Within B1WC, cubic calcium metasilicate perovskite is found to have a computed smallest direct gap of 6.886 eV.

Within HSE06, MgP<sub>4</sub> (magnesium tetraphosphide) [P2<sub>1</sub>/c, monoclinic] (P = 7.5 GPa) is found to have a computed smallest direct gap of 1.003 eV.